Task: estimate the r²SCAN result for orthorhombic CdSbS$_2$Cl (Pnma, orthorhombic).
Answer: modulus of rigidity (G) 18 GPa and Young's modulus (Y) 46 GPa

Q: What does GGA-PBE give for monoclinic ZrO$_2$ (P2$_1$/c, monoclinic)?
A: The modulus of rigidity (G) is 86 GPa and the Young's modulus (Y) is 223 GPa.
Experiment gives it a shear modulus of 97 GPa (baddeleyite) and a Young's modulus of 244 GPa (monoclinic, polycrystal, 298 K).